{"compound": "fcc Pd", "method": "r²SCAN", "remark": "doubtful", "density of states within about 0.4 eV of the Fermi level [states/eV per atom]": 1.551}
{"compound": "Pb4C2SiGe", "space_group": "Pm", "system": "1 + 1 superlattice", "method": "optB88-vdW", "remark": "doubtful: it includes the strain energy of another functional's geometry", "formation energy [eV/atom]": 1.07}
{"compound": "MoTe₂", "system": "two-dimensional crystal, two monolayers stacked with a 180° twist, tellurium over hollow sites", "method": "LDA", "electron affinity [eV]": 4.04}
{"compound": "BiSbSTe₂", "system": "two-dimensional crystal, bilayer, 180° twist, Te on top of Sb", "method": "PBE+D3", "remark": "doubtful", "ionization potential [eV]": 4.91}